First-principles data

La1 Lu1 O3 in P3m1, trigonal, [0001] axis strained uniaxially by -0.8% / PBE (remark: doubtful) / mean distance to the nearest neighbour 2.277 Å / shortest distance from O to its first shell of neighbours 2.136 Å
Cu1 O2 in Fd-3m, cubic / PBEsol / density of states within about 0.4 eV of the Fermi level 0.801 states/eV per atom / spin polarisation near the Fermi level 58.70 % / largest spin moment on one atom 0.311 μB
Mg2CeCu9 in P63/mmc / LDA / density of states within about 0.4 eV of the Fermi level 0.886 states/eV per atom
α-PbO2-type GeO2 / PBEsol / hole mass (harmonic mean over directions) 0.637 m_e
S5 Sb1 Ta1 in Pm, monoclinic / PBE / mean distance from the Sb site to its 6 nearest neighbours 3.014 Å
In5GaN4As2 in P31m / PBEsol / lowest optical phonon at the zone centre (negative if imaginary) 55.40 cm⁻¹
Al3 Co1 Ni1 Ru1 in P4mm, tetragonal / PBEsol / formation energy -0.7 eV per atom
Al2 La1 Lu1 O6 in P4/nbm, tetragonal, at the lattice parameters of LaBiAl2O6 / r2SCAN (remark: doubtful) / hole mass (harmonic mean over directions) 1.204 m_e